DFT results

We ran r2SCAN on triclinic In$_5$AlN$_2$As$_3$Sb [P1, triclinic] and found that its calculated band gap is 0.00 eV. We ran PBE on the (100) surface of θ-Al2Cu [I4/mcm] (9.1 Å film) and found that its density of states within about 0.2 eV of the Fermi level is 0.380 states/eV per atom. When the point defect $\mathrm{Bi_{Mo}}$ (site 3 of 3) in monoclinic Mo$_3$WS$_6$Se$_2$ [Cm, monoclinic] (substituted fraction x = 1/6) is calculated with PET-OMAD-S+D3(BJ) (machine-learned potential), the substitution energy is 6.01 eV. We ran r2SCAN on the (10$\bar{1}$1) surface of trigonal lithium zirconium nitride Li$_2$ZrN$_2$ [P$\bar{3}$m1, trigonal] (10.0 Å thick) and found that its electron affinity is 2.00 eV.